Calculated properties

r2SCAN+rVV10 run on amorphous 72SiO2·17.7B2O3·4.3Al2O3·6.1BaO (remark: a learned potential made the glass) finished: cv (harmonic, 100 K) = 0.271 J/g·K, cv (harmonic, 150 K) = 0.407 J/g·K, cv (harmonic, 200 K) = 0.523 J/g·K, cv (harmonic, 250 K) = 0.622 J/g·K, cv (harmonic, 300 K) = 0.706 J/g·K, cv (harmonic, 400 K) = 0.838 J/g·K
DFT-r2SCAN run on amorphous Co55Sc6B30P9 (remark: a learned potential made the glass) finished: cv (harmonic, 100 K) = 0.214 J/g·K, cv (harmonic, 150 K) = 0.325 J/g·K, cv (harmonic, 200 K) = 0.401 J/g·K, cv (harmonic, 250 K) = 0.452 J/g·K, cv (harmonic, 300 K) = 0.488 J/g·K, cv (harmonic, 400 K) = 0.532 J/g·K